[DFT-r2SCAN] Ni impurity at the Sigma 3 (112) symmetric tilt boundary about [1-10] in bcc Mo, Mo substitutional site, 1.4 Å off the boundary plane, 1 solute/0.73 nm² (remark: this method missed its lab check): E_seg relative to a substitutional site in bulk Mo (negative if bound) = -0.43 eV